Calculated properties

According to BEEF-vdW on rescaled rev-vdW-DF2 geometries, Al/Ir-terminated IrAl(110) with one Al atom 2.2 Å below the surface replaced by Br (remark: the same calculation in rev-vdW-DF2 missed its lab check on pure metals) has a formation energy of substitutional Br on the Al site relative to HBr(g) − 1/2 H2(g) and Al(s) of 6.42 eV and a segregation energy ΔE_seg referenced to a like site 4.4 Å beneath the surface (negative values favour this site) of -0.86 eV.

According to ωB97M-V//ωB97X-D3(BJ), the gas-phase dissociation GeCl2(NMe2)2⁺ → GeCl(NMe2)2⁺ + Cl (remark: not checked against measurements) has a reaction energy for dissociation at 0 K of 2.49 eV.

According to RPBE, P_Si at the CoSi2(111)/β-Si3N4(0001) coincidence interface (Si-terminated CoSi2) (1 solute per 0.49 nm², 4:1 surface unit cell match, twist angle 0°, Si3N4 strain -1.2% and -1.2%) (remark: not checked against measurements; an idealized interface, with no sites tried inside the Si3N4) has an energy of the solute at its most stable segregation site minus that on a substitutional site in bulk CoSi2 of 0.02 eV.

At the transition-state theory on rev-vdW-DF2//r2SCAN+rVV10 (no better than guessing on published processes) level, the initial uptake of tetrakis(tert-butoxo)hafnium after the inhibitor acetylacetone (enol) (100 Pa; a full layer wherever it stays) on bare Cu(111) vs. amorphous Si3N4 (4.3 nm⁻² NH2, 4.3 nm⁻² NH) (precursor supplied at 10 Pa) (remark: this method missed its lab check on sticking probabilities; first steps on ideal surfaces, not a film's selectivity; one patch of a glass that a learned potential made; the limits are for a further step that takes 1 s or no time; the slab has a lower form; this approach missed its lab check on selectivity; uptake on Cu(111) may be too high) shows a lower limit of the common logarithm of the Cu(111)-to-Si3N4 uptake-rate ratio at 250 °C of -3.2, a lower limit of the common logarithm of the Cu(111)-to-Si3N4 uptake-rate ratio at 350 °C of -4.1, a maximum log10 ratio of uptake rates, Cu(111) over Si3N4, at 250 °C (upper bound) of -0.3 and a maximum log10 ratio of uptake rates, Cu(111) over Si3N4, at 350 °C (upper bound) of 0.2.

According to LAK on r2SCAN geometries, an O atom (of a hydroxyl; neighbours Ga at 1.94 Å (which has 4 O), Zn at 2.04 Å (4 O); H at 0.970 Å; 0.97 Å from the defect) at interstitial H (charge +1; as a hydroxyl; nearest metals Ga at 2.5 Å, Zn at 2.5 Å, In at 3.0 Å, Ga at 3.4 Å and In at 3.4 Å) in amorphous In-Ga-Zn oxide (In:Ga:Zn = 1:4:1) (remark: such values missed their lab check; a learned potential made the glass) has an oxygen-17 quadrupolar coupling C_Q of -6.14 MHz and an asymmetry ηQ of the quadrupole coupling tensor of 0.52.

At the LAK ΔSCF on r2SCAN geometries level, an O atom (of a hydroxyl; neighbours Ga at 1.86 Å (which has 4 O), Ga at 1.96 Å (5 O); H at 0.982 Å; 0.98 Å from the defect) at interstitial H (charge +1; as a hydroxyl; nearest metals Ga at 2.3 Å, Ga at 2.4 Å, Ga at 2.5 Å, Ga at 2.8 Å and Ga at 3.4 Å) in a-InGaO (In:Ga = 1:5) (remark: a learned potential made the glass; includes a lasting rearrangement of the glass; without the cell's charged background, about 0.2 eV higher per unit of positive charge) shows an O 1s BE shift vs. mean O BE of the defect-free film of 1.47 eV.

According to HSE06, a N interstitial in HZO (space group Pc, monoclinic) (ordered alloy, lowest-energy configuration for each charge state) (remark: not checked against measurements) has a relaxation volume in charge state 0 of 7.5 Å³.

At the PBEsol level, vacancy-compensated antipolar Pbca-ZrO2 (6.25 cation% La, 3.12 cation% Si, 1.56% of O sites vacant) (relaxed lattice parameters and positions (zero stress), one Zr29La2SiO63 SQS, no configurational averaging) (remark: not checked against measurements) shows a theoretical bandgap (counting any defect levels) of 3.61 eV.

According to optB88-vdW//rev-vdW-DF2, MoI2 adsorbed on the Mo(110) surface precovered with 6.2 × 10^14 O atoms/cm² (periodic surface cell of 1.12 square nanometres) (remark: the same calculation in rev-vdW-DF2 missed its lab check on clean surfaces; the layer rearranges into a higher form than its reference, and a lower one may exist) has an E_f [reference phases: Mo(s), HI(g), H2(g)] of -2.80 eV.

According to RPBE on r2SCAN+rVV10 geometries, K single atom on pristine 1T-phase HfSe2 monolayer, free-standing (remark: the same calculation in r2SCAN+rVV10 missed its lab check; may not be converged) has an energy of the transition state for crossing the sheet, with the free atom as zero of 3.40 eV.

At the RPBE//rev-vdW-DF2 level, the reaction RhCl(CO)* → RhCl* + CO* on Rh(111) precovered with 4.0 I per nm² (1.01 nm² cell) (remark: the barrier may be too high, as the path starts above the reactants' lowest state; the saddle has no imaginary mode on a rigid slab) shows a forward barrier Ea,fwd, referenced to the adsorbed reactant of 0.73 eV, a reverse activation barrier from the separately adsorbed products of 0.57 eV and a change in transition-state energy from the clean surface, with both energies relative to the gas of 0.80 eV.

According to HSE06, Au on Si's site next to interstitial H in diamond cubic Si (space group Fd-3m) (net spin 1 μB at charge -1 and 0 μB at charge -2) (remark: such energies were too low in their lab check) has an optical ionization energy (vertical) for electron detrapping from charge -2 of 0.27 eV and a vertical PL energy, valence band hole captured by the defect at q = -2 of 0.87 eV.